Simulation summary

CsZnInBr6 (P312)
functional: r2SCAN
highest Γ-point phonon frequency of the simulation cell: 196.3 1/cm

Ca6Pb2NF (Fm-3m)
functional: SevenNet-0 (machine-learned potential)
bulk modulus K: 36 GPa

Cu3Au-type MnNi3, -1% uniaxial strain along [110]
functional: PBEsol
N(E) within ~0.2 eV of E_F: 1.142 states/eV per atom
average Fermi velocity: 2.371 10⁵ m/s
spin polarisation in the vicinity of the Fermi level: 14.72 %
maximum site-projected spin moment: 3.030 μ_B
total energy per atom referenced to zero strain: 1.023 meV/atom
axial stress under uniaxial loading (tensile positive): -3.049 GPa
measured: unstrained MnNi3 (Pm-3m): ordered moment 3.18 μB (for Mn, ordered alloy, average Mn moment)

CaRhNiGa2 (I-4m2)
functional: HSEsol
remark: without LO-TO splitting
highest Γ-point phonon frequency: 278 1/cm

Li3TaSe2Te2 (Cmm2), +1.5% uniaxial strain along [010]
functional: r2SCAN
total energy per atom referenced to zero strain: 0.291 meV/atom
axial stress under uniaxial loading (tensile positive): 0.188 GPa

Sr3S2Se (P-3m1)
functional: GLLB-SC
conduction-band effective mass: 0.44 m0

Ag2CdZrSe2Te2 (Fmm2)
functional: r2SCAN
remark: doubtful
conduction-band effective mass: 0.85 m0

ReB2-type osmium diboride
functional: RPA@r2SCAN
enthalpy of formation: -0.17 eV per atom